DFT results

With harmonic transition-state theory on optB88-vdW//rev-vdW-DF2, we obtain for the elementary step SiH2* + * → SiH* + H* on Rh(111) (remark: the same calculation in rev-vdW-DF2 missed its lab check on barriers; a bond is so stretched that an adsorbate may be little more than its pieces; further bonds break past the saddle) a log10 k_fwd (s⁻¹) at 200 °C of 12.9, a log10 k_fwd (s⁻¹) at 300 °C of 12.9 and a log10 k_fwd (s⁻¹) at 400 °C of 12.9.
Calculations on dicobalt hexacarbonyl tert-butylacetylene adsorbed on amorphous HfO2 with 6.7 OH per nm² (coverage 0.42 × 10¹⁴ cm⁻², molecular state) with r2SCAN+rVV10 (remark: one small patch, and a learned potential made the glass) yield a Bader net charge on the adsorbed molecule or its fragments of -0.02 e and an adsorption-induced vacuum level shift of 0.09 eV.